monoclinic zirconium dioxide, interstitial C atom (C_{i}), charge -1, spin 1/2, about C1 symmetry, nucleus: Zr with 7 O at 2.13 to 2.33 Å and 1 C at 2.19 Å, 2.19 Å from the atom with the most spin; r²SCAN on HSE06 geometries (remark: this charge is never the stable one; the isotropic part is numerically unsure by about 3 MHz; the isotropic part lacks core polarization; in a test radical the isotropic part was over 25% off the all-electron value); isotropic component of the ⁹¹Zr hyperfine tensor: -7.87 MHz